Computed values

compound & system & method & remark & result \\
\hline
Ge–H bond oxidation in GeH(GeH3)2-H (Ge cluster model) by aqueous ClO⁻ & 3 further explicit waters, etchant at 1 mol/L, one-step oxidation & r²SCAN-D4/SMD//B3LYP-D4 & this method missed its lab check; B3LYP-D4 and ωB97M-V disagree, so the saddle may be misplaced; ωB97M-V's barriers for Ge and SiGe are far above those from measured etch rates & Gibbs energy of activation at 25 °C taken as the largest increase from the reactants or any preceding minimum 75.6 kJ/mol; log10 of the reaction rate per bond in 1/s from the Eyring equation at 25 °C with 1 M etchant -0.5 \\
cleavage of the Si–O bond in Si(CH3)(OH)2-OSiH3, a molecular model of low-k organosilicate glass, by aqueous H2SO4 & 3 further explicit waters, etchant at 1 mol/L, its parts already together, an alternative to the lowest path found, associative path & ωB97M-V/C-PCM//B3LYP-D4 & this method missed its lab check & Gibbs energy of activation at 25 °C taken as the largest increase from the reactants or any preceding minimum 73.2 kJ/mol \\
Al–O bond cleavage by HBr in the aluminum silicate cluster model Al(OH)2(H2O)-OSi(OH)3 in aqueous solution & 3 further explicit waters, etchant at 1 mol/L, its parts already together, a path on which the metal first binds the new group & PBE0-D3(BJ)/SMD//B3LYP-D4 & this method missed its lab check; the metal has fewer neighbors than in many solids, so may react far more easily than its film; the metal may hold too few waters; ωB97M-V's barriers on metals are below measured ones; forms with a further bridge, which can be much lower, were left out & Gibbs energy of activation at 25 °C taken as the largest increase from the reactants or any preceding minimum 58.9 kJ/mol; common logarithm of the transition-state theory (TST) rate per bond per second with 1 molar pre-associated etchant at 25 °C 2.5 \\
the aqueous cleavage of the Ge-Sn bond of Ge(OH)3-SnH3 (a cluster model of GeSn) by F⁻ & 3 further explicit waters, etchant at 1 mol/L, an alternative to the lowest path found, associative path & r²SCAN-D4/SMD//B3LYP-D4 & this method missed its lab check & Gibbs energy of activation at 25 °C taken as the largest increase from the reactants or any preceding minimum 105.0 kJ/mol \\
water-induced Si–F bond rupture facilitated by NH3 in Si(OSiH3)3–F (a cluster mimicking fluorinated SiO2) under aqueous conditions & 3 further explicit waters, etchant at 1 mol/L, an alternative to the lowest path found, associative path & ωB97M-V/C-PCM//B3LYP-D4 & this method missed its lab check & Gibbs energy of activation at 25 °C taken as the largest increase from the reactants or any preceding minimum 59.5 kJ/mol \\
aqueous cleavage of the Sb-O bond of Sb(OH)2-OSb(OH)2 (a cluster model of the native oxide of a III-V compound of Sb) by HF2⁻ & 3 further explicit waters, etchant at 1 mol/L, an alternative to the lowest path found, associative path & r²SCAN-D4/SMD//B3LYP-D4 & this method missed its lab check; rough, as a constrained structure stands in for a saddle & Gibbs energy of activation at 25 °C taken as the largest increase from the reactants or any preceding minimum 23.7 kJ/mol \\
Ge–Si bond cleavage in GeH2(OH)-SiH3 (a cluster model of SiGe) by HF in aqueous solution & 3 further explicit waters, etchant at 1 mol/L, direct path with no adduct & LC-ωPBE-D3(BJ)/SMD//B3LYP-D4 & this method missed its lab check; ωB97M-V's barriers for Ge and SiGe are far above those from measured etch rates & Gibbs energy of activation at 25 °C taken as the largest increase from the reactants or any preceding minimum 158.4 kJ/mol; log10 of the reaction rate per bond in 1/s from the Eyring equation at 25 °C with 1 M etchant -15.0 \\
aqueous oxidation of the Si-Si bond of SiH(GeH3)2-SiH3 (a cluster model of SiGe) by peracetic acid & 3 further explicit waters, etchant at 1 mol/L, one-step oxidation & LC-ωPBE-D3(BJ)/SMD//B3LYP-D4 & this method missed its lab check & Gibbs energy of activation at 25 °C taken as the largest increase from the reactants or any preceding minimum 131.4 kJ/mol; log10 of the reaction rate per bond in 1/s from the Eyring equation at 25 °C with 1 M etchant -10.2 \\
Si-Si scission by HF2⁻(aq) (Si model cluster: Si(OH)3-SiH3) & 4 further explicit waters, etchant at 1 mol/L, an alternative to the lowest path found, associative path & LC-ωPBE-D3(BJ)/SMD//B3LYP-D4 & this method missed its lab check & Gibbs energy of activation at 25 °C taken as the largest increase from the reactants or any preceding minimum 73.1 kJ/mol \\
aqueous cleavage of the Si-F bond of Si(SiH3)3-F (a cluster model of silicon after a halogen's etch) by water (helped by NH4⁺) & 3 further explicit waters, etchant at 1 mol/L, direct path with no adduct & LC-ωPBE-D3(BJ)/SMD//B3LYP-D4 & this method missed its lab check & Gibbs energy of activation at 25 °C taken as the largest increase from the reactants or any preceding minimum 76.0 kJ/mol; log10 of the reaction rate per bond in 1/s from the Eyring equation at 25 °C with 1 M etchant -0.5 \\
aqueous Ge-H bond breaking on germanium (GeH(GeH3)2-H cluster) with NH3 as the etching species & 3 further explicit waters, etchant at 1 mol/L, an alternative to the lowest path found, direct path with no adduct & LC-ωPBE-D3(BJ)/SMD//B3LYP-D4 & this method missed its lab check; ωB97M-V's barriers for Ge and SiGe are far above those from measured etch rates & Gibbs energy of activation at 25 °C taken as the largest increase from the reactants or any preceding minimum 175.1 kJ/mol \\
reaction of H3O⁺(aq) with the InN model cluster In(OH)2(H2O)-NH2 that hydrolyzes the In–N bond & 3 further explicit waters, etchant at 1 mol/L, hydrolysis & ωB97M-V/C-PCM//B3LYP-D4 & this method missed its lab check; the metal has fewer neighbors than in many solids, so may react far more easily than its film; the metal may hold too few waters; ωB97M-V's barriers on metals are below measured ones & Gibbs energy of activation at 25 °C taken as the largest increase from the reactants or any preceding minimum 46.2 kJ/mol; log10 of the reaction rate per bond in 1/s from the Eyring equation at 25 °C with 1 M etchant 4.7 \\
Si-Si scission by NH2O⁻(aq) (Si model cluster: Si(SiH3)2(OH)-SiH3) & 3 further explicit waters, etchant at 1 mol/L, associative path & LC-ωPBE-D3(BJ)/SMD//B3LYP-D4 & this method missed its lab check & Gibbs energy of activation at 25 °C taken as the largest increase from the reactants or any preceding minimum 56.2 kJ/mol; log10 of the reaction rate per bond in 1/s from the Eyring equation at 25 °C with 1 M etchant 2.9 \\
attack of aqueous H2SO4 that severs the Zn–O bond of Zn(OH)(H2O)2–OZn(OH)(H2O)2 (a molecular model of indium, gallium, zinc or tin oxides such as IGZO or ITO) & 3 further explicit waters, etchant at 1 mol/L, its parts already together, an alternative to the lowest path found, a path on which the metal first binds the new group & LC-ωPBE-D3(BJ)/SMD//B3LYP-D4 & this method missed its lab check; the metal has fewer neighbors than in many solids, so may react far more easily than its film; the metal may hold too few waters; ωB97M-V's barriers on metals are below measured ones; forms with a further bridge, which can be much lower, were left out & Gibbs energy of activation at 25 °C taken as the largest increase from the reactants or any preceding minimum 47.1 kJ/mol \\
aqueous Si(OH)3-Cl + H2O reaction (Si-Cl cleavage) & 3 further explicit waters, in pure water, an alternative to the lowest path found, direct path with no adduct & DLPNO-CCSD(T)/CBS//B3LYP-D4 plus ωB97M-V/SMD solvation & this method missed its lab check & Gibbs energy of activation at 25 °C taken as the largest increase from the reactants or any preceding minimum 45.9 kJ/mol \\
breaking of the Ge-O bond in a cluster model of GeO2, Ge(OH)2F-OGe(OH)3, by HF with H3O⁺ participation in the aqueous phase & 3 further explicit waters, etchant at 1 mol/L, its parts already together, associative path & PBE0-D3(BJ)/SMD//B3LYP-D4 & this method missed its lab check & Gibbs energy of activation at 25 °C taken as the largest increase from the reactants or any preceding minimum 26.6 kJ/mol; common logarithm of the transition-state theory (TST) rate per bond per second with 1 molar pre-associated etchant at 25 °C 8.1 \\
Si–N bond cleavage by H3PO4 together with H3O⁺ in the silicon nitride cluster model Si(NHSiH3)2(OH)-NHSiH3 in aqueous solution & 3 further explicit waters, etchant at 1 mol/L, its parts already together, an alternative to the lowest path found, associative path & ωB97M-V/SMD//B3LYP-D4 & this method missed its lab check; ωB97M-V's Si-N barriers are far below those from measured etch rates & Gibbs energy of activation at 25 °C taken as the largest increase from the reactants or any preceding minimum 40.1 kJ/mol \\
the aqueous cleavage of the Si-O bond of Si(OH)2-O in the ring Si(OH)2O(SiH2O)2 (a cluster model of strained SiO2) by water (helped by H3PO4) & 3 further explicit waters, etchant at 1 mol/L, associative path & ωB97M-V/SMD//B3LYP-D4 & this method missed its lab check & Gibbs energy of activation at 25 °C taken as the largest increase from the reactants or any preceding minimum 83.0 kJ/mol; log10 of the reaction rate per bond in 1/s from the Eyring equation at 25 °C with 1 M etchant -1.8; log k_2 (Eyring, per bond, k_2 in M⁻¹ s⁻¹, 25 °C, infinite dilution) -1.8 \\
aqueous-phase Si–N bond cleavage by H2O in the silicon nitride model cluster Si(NH2)2F-NHSiH3 & 6 further explicit waters, in pure water, associative path & ωB97M-V/C-PCM//B3LYP-D4 & this method missed its lab check; ωB97M-V's Si-N barriers are far below those from measured etch rates & Gibbs energy of activation at 25 °C taken as the largest increase from the reactants or any preceding minimum 65.1 kJ/mol; base-10 logarithm of the per-bond Eyring rate (s⁻¹) in neat water at 25 °C 1.4 \\
the aqueous cleavage of the Si-N bond of Si(NH2)2F-NHSiH3 (a cluster model of silicon nitride) by HF2⁻ & 1 further explicit water, etchant at 1 mol/L, an alternative to the lowest path found, associative path & ωB97M-V/SMD//B3LYP-D4 & this method missed its lab check; with so few waters the separated reactants lie too high, so the etchant seems too reactive; ωB97M-V's Si-N barriers are far below those from measured etch rates & Gibbs energy of activation at 25 °C taken as the largest increase from the reactants or any preceding minimum 53.5 kJ/mol \\
cleavage of the Zr–O bond by aqueous HF2⁻ in the Zr(OH)2F-OZr(OH)3 cluster model of ZrO2 & 3 further explicit waters, etchant at 1 mol/L, a path on which the metal first binds the new group & LC-ωPBE-D3(BJ)/SMD//B3LYP-D4 & this method missed its lab check; the metal has fewer neighbors than in many solids, so may react far more easily than its film; the metal may hold too few waters; ωB97M-V's barriers on metals are below measured ones; forms with a further bridge, which can be much lower, were left out & Gibbs energy of activation at 25 °C taken as the largest increase from the reactants or any preceding minimum 59.6 kJ/mol; log10 of the reaction rate per bond in 1/s from the Eyring equation at 25 °C with 1 M etchant 2.3 \\
In–N bond cleavage in In(OH)F(H2O)-NHIn(OH)2(H2O) (a cluster model of InN) by HF in aqueous solution & 3 further explicit waters, etchant at 1 mol/L, a path on which the metal first binds the new group & ωB97M-V/SMD//B3LYP-D4 & this method missed its lab check; the metal has fewer neighbors than in many solids, so may react far more easily than its film; the metal may hold too few waters; ωB97M-V's barriers on metals are below measured ones; forms with a further bridge, which can be much lower, were left out & Gibbs energy of activation at 25 °C taken as the largest increase from the reactants or any preceding minimum 59.6 kJ/mol; log10 of the reaction rate per bond in 1/s from the Eyring equation at 25 °C with 1 M etchant 2.4 \\
F⁻-induced Ge–Si bond scission in the SiGe model cluster Ge(SiH3)(OH)2-SiH3 in water & 6 further explicit waters, etchant at 1 mol/L, an alternative to the lowest path found, associative path & ωB97M-V/C-PCM//B3LYP-D4 & this method missed its lab check; rough, as a constrained structure stands in for a saddle; ωB97M-V's barriers for Ge and SiGe are far above those from measured etch rates & Gibbs energy of activation at 25 °C taken as the largest increase from the reactants or any preceding minimum 115.9 kJ/mol \\
the aqueous oxidation of the Ge-Ge bond of Ge(OH)3-GeH3 (a cluster model of germanium) by peracetic acid & 3 further explicit waters, etchant at 1 mol/L, multistep oxidation & ωB97M-V/C-PCM//B3LYP-D4 & this method missed its lab check; ωB97M-V's barriers for Ge and SiGe are far above those from measured etch rates & Gibbs energy of activation at 25 °C taken as the largest increase from the reactants or any preceding minimum 127.3 kJ/mol; log10 of the reaction rate per bond in 1/s from the Eyring equation at 25 °C with 1 M etchant -9.5 \\